DFT results

1. Pb(111)–AlF3(01−12) interface: r2SCAN+rVV10 (remark: this method failed a lab check: a work of adhesion's change between two substrates) work of separation 0.23 J/m², work of adhesion (at most twice the metal's surface energy) 0.23 J/m², contact angle 120 degrees
2. Si(110) on AlP(110): r2SCAN+rVV10 (remark: this method missed its lab check) conduction offset (film less substrate) -0.06 eV